DFT results

[DFT-r2SCAN] CaCu11Ni (C2/m): elastic constant C46 = -0.6 GPa
[DFT-r2SCAN] BiCoS2 (R-3m): Bi 6s PDOS at EF (states/eV/Bi atom) = 0.034, Bi 6p PDOS at EF (states/eV/Bi atom) = 0.35, Co 3d PDOS at EF (states/eV/Co atom) = 0.066, S 3p PDOS at EF (states/eV/S atom) = 0.031
[DFT-r2SCAN] Au2GeSb (Pmmn): Im ε_inter at ħω = 0.5 eV = 120, Im ε_inter at ħω = 0.75 eV = 44, Im ε_inter at ħω = 1 eV = 33, Im ε_inter at ħω = 1.25 eV = 28, Im ε_inter at ħω = 1.5 eV = 27, Im ε_inter at ħω = 2 eV = 19
[DFT-r2SCAN] Mn2WGe (I4/mmm): colour parameter L* = 81, a* (CIELAB colour) = -1, yellowness (b*) = 5, C* = 5
[DFT-r2SCAN] AsCs4H5O16Se3 (P2_1): elastic constant C44 = 9.3 GPa, elastic constant C55 = 8.2 GPa, elastic constant C66 = 7.5 GPa, elastic constant C15 = 2.6 GPa, elastic constant C25 = -3.1 GPa, elastic constant C35 = 1.9 GPa
[DFT-r2SCAN] Cu6Zn5Ga (Cmmm): copper 3d occupation number per atom = 9.8, Cu 3d-band center vs. EF (occupied states) = -3.55 eV, zinc 3d occupation number per atom = 10, Zn 3d-band center vs. EF (occupied states) = -7.83 eV, gallium 4s occupation number per atom = 1.4, Ga 4s-band center vs. EF (occupied states) = -7.40 eV
[r²SCAN+U] cubic LaMnO3: EFG Vzz (La) = 0.00 ×10²¹ V/m², EFG Vzz (Mn) = 0.00 ×10²¹ V/m², EFG Vzz (O) = 4.57 ×10²¹ V/m², (Vxx − Vyy)/Vzz at the O site = 0.00, O NQCC (absolute value) = 2.83 MHz, highest-frequency O NQR line = 0.849 MHz
[r²SCAN+rVV10] Ca4I5Sb (C2/m): mean atomic volume = 38 Å³/atom